In-Ga-O in the amorphous phase (In:Ga at. ratio 2:1), In atom (with a share of the trapped electrons; neighbours O at 2.08, 2.15, 2.27 and 2.33 Å; nearest metal In at 2.83 Å; 1.94 Å from the defect) at an O vacancy (charge 0; the missing O was bonded to 2 In and 1 Ga; nearest metals In at 1.7 Å, In at 1.9 Å, Ga at 2.0 Å, In at 3.6 Å and In at 3.8 Å) by r2SCAN (remark: such values missed their lab check, which had only other elements; a learned potential made the glass) → quadrupole coupling constant C_Q of ¹¹⁵In -261 MHz, EFG asymmetry parameter η 0.55
amorphous In-Ga-Zn oxide (In:Ga:Zn = 3:1:1), In atom (bonded to 6 O; 3.26 Å from the defect) at interstitial H (charge -1; as a hydroxyl; nearest metals In at 2.7 Å, In at 2.7 Å, In at 2.7 Å, In at 2.8 Å and Ga at 3.1 Å) by r2SCAN (remark: such values missed their lab check, which had only other elements; a learned potential made the glass; metals trap two of the electrons, and in HSE06 such forms are almost never as stable as charge +1; includes a lasting rearrangement of the glass; the sign means little, as η is near 1) → quadrupole coupling constant C_Q of ¹¹⁵In 197 MHz, EFG asymmetry parameter η 1
amorphous form of In2O3, In atom (bonded to 6 O; to 5 O without the defect; 3.45 Å from the defect) at an O vacancy with one H 3.8 Å away (charge -1; as H on metal; the missing O was bonded to 3 In; the metals nearest to the vacant site are In at 1.8 Å, In at 1.9 Å, In at 2.2 Å, In at 3.5 Å and In at 3.5 Å) by LAK on r2SCAN geometries (remark: such values missed their lab check, which had only other elements; a learned potential made the glass; it may ionize in a larger cell; metals trap two of the electrons, and in HSE06 such forms are almost never as stable as charge +1) → quadrupole coupling constant C_Q of ¹¹⁵In -226 MHz
amorphous In-Ga oxide (In:Ga = 3:1), In atom (bonded to 4 O at 2.04 to 2.14 Å), defect-free, quenched sample 6 by r2SCAN (remark: such values missed their lab check, which had only other elements; a learned potential made the glass) → quadrupole coupling constant C_Q of ¹¹⁵In 345 MHz, EFG asymmetry parameter η 0.34